Calculated properties

- gaseous CoCp(N2), name: (cyclopentadienyl)(dinitrogen)cobalt: binary-encounter-Bethe (BEB) theory on Hartree-Fock orbitals with an ωB97M-V threshold (remark: not checked against measurements) Maxwellian-averaged ionization rate coefficient at an electron temperature of 2 eV 9.6e-16 m³/s
- zinc-blende GaAs (F-43m), Sn on As's site, charge 0, spin 1/2, about C1 symmetry, nucleus: As with 4 Ga at 2.45 to 2.47 Å, 3.99 Å from the atom with the most spin: DFT-HSE06 (remark: probably depends on the cell's size; sensitive to the k-mesh; the isotropic part lacks core polarization; in a test radical the isotropic part was over 25% off the all-electron value) A<sub>iso</sub>(⁷⁵As) 16.1 MHz, ⁷⁵As dipolar hyperfine coupling A<sub>dip</sub> (A∥ = A<sub>iso</sub> + 2A_dip) 17.7 MHz
- a-InZnO (In:Zn = 1:1), O atom (bonded to 2 In and 2 Zn at 2.04 to 2.22 Å), defect-free quenched configuration #5: HSE06 on r²SCAN geometries (remark: such values missed their lab check; a learned potential made the glass) oxygen-17 quadrupolar coupling C_Q 1.74 MHz
- Ruddlesden-Popper Sr5Ti4O13 with 1 La for Sr and 1 Al for Ti in 2 formula units, lowest arrangement found, stress-free, space group C2, the ideal Ruddlesden-Popper cell's axes a ≤ b: PBEsol on r²SCAN+rVV10 geometries (remark: this method missed its lab check) a-axis high-frequency permittivity ε<sub>∞</sub> 5.64, clamped-ion permittivity along the b axis 5.59, high-frequency dielectric constant along c 5.42
- gas-phase reaction e + Cr(CO)<sub>4</sub>(PH<sub>3</sub>) → CO⁺ + Cr(CO)<sub>3</sub>(PH<sub>3</sub>) + 2e: ωB97M-V//ωB97X-D3(BJ) (remark: not checked against measurements) reaction threshold energy from thermochemistry at 0 K 15.78 eV
- GaN(0001)-(2×2)-Ga_ad, clean surface, reaction AsH3(g) → AsH2* + H* (dissociative adsorption; AsH2 goes to the Ga rest atom and H to the Ga adatom) at an adatom and the nearest rest atom (bare Ga and bare Ga), surface cell area 1.05 nm²: transition-state theory on RPBE//r²SCAN+rVV10 (remark: r2SCAN+rVV10 missed its lab check on barriers) log10 of the rate in s⁻¹ per unoccupied site for gas-phase reactant at 1 Torr crossing the barrier at 700 °C 0.5, log10 of the rate in s⁻¹ per unoccupied site for gas-phase reactant at 1 Torr crossing the barrier at 900 °C 0.9, log10 of the rate in s⁻¹ per unoccupied site for gas-phase reactant at 1 Torr crossing the barrier at 1100 °C 1.2
- a-GaZnO (Ga:Zn = 5:1), Ga atom (bonded to 4 O at 1.81 to 1.88 Å) (the 4th highest in coupling of 4 such), defect-free quenched configuration #6: DFT-r2SCAN (remark: such values missed their lab check; a learned potential made the glass) ⁷¹Ga NMR quadrupolar coupling parameter C_Q -12.3 MHz, electric field gradient asymmetry parameter 0.82
- Hf-Au compound HfAu<sub>3</sub> (Pmmn), upper face (011), I along [100], single grain, diffuse surfaces (p = 0), lattice parameters with a less than b: r²SCAN + a Boltzmann size-effect model (remark: not checked against measurements; its bulk resistivity comes from a calculation that missed its lab check) resistivity at 295 K for a film thickness of 5 nm 41.1 uOhm cm, resistivity at 295 K for a film thickness of 10 nm 30.8 uOhm cm, resistivity at 295 K for a film thickness of 20 nm 25.9 uOhm cm